With HSE06 hybrid DFT, we obtain for Pt on Ga's site in GaAl7N8 (Cm) (an ordered alloy) a max. stable charge state q of 2 e and a lowest stable charge state q of -3 e.

With r2SCAN+rVV10 with HSE06 band edges, we obtain for interstitial Ni in Al2SbAs (P-4m2) (an ordered alloy) (remark: a lower state may be missing; a charge may not be stable) a max. stable charge state q of 2 e.

With HSE06 hybrid DFT, we obtain for Au_i in rhombohedral YOF (No. 166) (remark: a lower state may be missing; a charge may not be stable; the carriers may be the host's own; a further charge may be stable; this method missed its lab check) a max. stable charge state q of 4 e.

Calculations on CH at the Se site of a free-standing CdI2-type (1T) SnSe2 monolayer with HSE06 hybrid DFT yield an upper limit of the stable charge-state range of 1 e and a minimum stable defect charge q_min of -1 e.

With r2SCAN with HSE06 band edges, we obtain for N_O in zircon-type HfSiO4 (remark: a further charge may be stable; the carriers may be the host's own; a charge may not be stable; this method missed its lab check) a max. stable charge state q of 5 e.

With HSE06 hybrid DFT, we obtain for Ru_i in cubic AlGa7As8 (No. 216) (an ordered alloy) (remark: a lower state may be missing; a charge may not be stable; this method missed its lab check) a max. stable charge state q of 2 e.

With r2SCAN with HSE06 band edges, we obtain for interstitial W in Si2CN4 (Aea2) (remark: a lower state may be missing; the carriers may be the host's own; a charge may not be stable; a further charge may be stable) a max. stable charge state q of 3 e and a lowest stable charge state q of -3 e.

With r2SCAN with HSE06 band edges, we obtain for Zr on Zn's site in Zn2SnO4 (P4122) (on the 4a site with 6 O neighbours at a mean 2.13 Å) (remark: a further charge may be stable) a max. stable charge state q of 2 e and a lowest stable charge state q of 0.00 e.